crystal & case & functional & remark & log10(θ) at adsorption-desorption equilibrium for the intact molecule, 400 °C, reactions ignored \\
\hline
methylated a-SiO$_{2}$ (SiOCH model) with 2.8 Si-CH$_{3}$ and 1.4 OH per nm² & MoO2Cl2 adsorbed on a full inhibitor layer of butylphosphonic acid (bound by BuPO3H2 + OH* → PC4H10O3* + H2O; 0.7 per nm²), 1.45 nm² cell, gas at 10 Pa & transition-state theory on HSE06-D3(BJ)//r2SCAN+rVV10 & not checked against measurements; one patch of a glass that a learned potential made; the slab may have a lower form; with estimated vibrations & -6.0 \\